{"formula": "barium platinum silicide Ba2PtSi", "sg": "#160", "xc": "r2SCAN+rVV10", "imaginary part of the dielectric constant due to interband transitions at 3 eV": 3.5, "imaginary part of the dielectric constant due to interband transitions at 5 eV": 4.8}
{"formula": "Cd3Cl3P", "sg": "#62", "xc": "r2SCAN+rVV10", "V_zz(P) [×10²¹ V/m²]": 1.42, "asymmetry parameter of the electric field gradient at P": 0.05}
{"formula": "Ca-Zn-Bi compound CaZnBi", "sg": "#12", "xc": "r2SCAN+rVV10", "σ_abs/V for a small spherical nanoparticle in water at λ = 400–700 nm [μm²/μm³]": 8.4, "σ_abs/V for a small spherical nanoparticle in water at λ = 700–1350 nm [μm²/μm³]": 1.9}
{"formula": "Li2CuO2", "sg": "Immm", "xc": "r2SCAN+U", "mean Li Bader volume [Å^3]": 2.9, "mean Cu Bader volume [Å^3]": 13.1, "mean O Bader volume [Å^3]": 14.8}
{"formula": "thallium calcium bromide Tl2Ca3Br8", "sg": "#12", "xc": "r2SCAN+rVV10", "energy above the convex hull [meV atom⁻¹]": 40, "cohesive energy E_c [eV per atom]": 3.65, "ρ_calc [g/cm3]": 4.14, "ΔH_f (incl. SOC) [eV per atom]": -1.833}
{"formula": "LaRh3Si7", "sg": "R-3c", "xc": "r²SCAN", "silicon 3p occupation number per atom": 2.6, "mean energy of the filled silicon 3p states measured from the Fermi level [eV]": -4.75}
{"formula": "Sc3Ga3Si", "sg": "Imm2", "xc": "r²SCAN", "density of states at the Fermi level [per eV per atom]": 0.54}
{"formula": "SrLaPd2", "sg": "Amm2", "xc": "r²SCAN", "Pd–Pd nearest-neighbor distance [angstrom]": 2.90, "shortest La–Pd distance [angstrom]": 3.08, "shortest Sr–Pd distance [angstrom]": 3.15}
{"formula": "Ba2Co2LaO8Ta", "sg": "#10", "xc": "r2SCAN+U", "density of states effective mass for electrons [mₑ]": 1.1, "effective density of states for electrons at T = 300 K [cm^-3]": 2.8e+19, "energy difference from the first conduction band to the next with the same spin [eV]": 1.34, "hole effective mass [mₑ]": 1.4, "m*_DOS,h [mₑ]": 4.3, "effective density of states at the valence band edge at 300 K [cm^-3]": 2.3e+20}
{"formula": "calcium platinum phosphide CaPt3P", "sg": "#129", "xc": "r²SCAN", "colour parameter L*": 80, "redness (a*)": 1, "CIE 1976 b* coordinate": 0.00, "chroma C*": 1}
{"formula": "gadolinium copper tin sulfide Gd3CuSnS7", "sg": "#173", "xc": "r²SCAN", "energy above the convex hull [meV atom⁻¹]": 0.0, "cohesive energy E_c [eV per atom]": 4.98, "ρ_calc [g/cm3]": 5.57, "ΔH_f (incl. SOC) [eV per atom]": -1.649, "measured": "density 5.69 g/cm³ (hexagonal, X-ray density)"}
{"formula": "ZrTi2NiPd3As4", "sg": "Pm", "xc": "r²SCAN", "shortest Ni–As distance [angstrom]": 2.42, "shortest Pd–As distance [angstrom]": 2.43, "shortest Ti–As distance [angstrom]": 2.49, "shortest Zr–As distance [angstrom]": 2.70}
{"formula": "Mg-In-Bi compound Mg9InBi2", "sg": "#123", "xc": "r²SCAN", "density of states at the Fermi level [per eV per atom]": 0.33}
{"formula": "Mg-Rh-In compound Mg3Rh2In", "sg": "#65", "xc": "r²SCAN", "enthalpy of formation [eV per atom]": -0.39}
{"formula": "GeO6SeSr", "sg": "#163", "xc": "r²SCAN", "shear elastic modulus [GPa]": 62.1, "E [GPa]": 159, "Poisson's coefficient ν": 0.28, "ρ_calc [g/cm3]": 4.91, "K [GPa]": 113, "universal elastic anisotropy index": 1.3}
{"formula": "Ba2CeAg2S5", "sg": "C2/m", "xc": "r2SCAN+rVV10", "calculated bandgap energy [eV]": 0.46}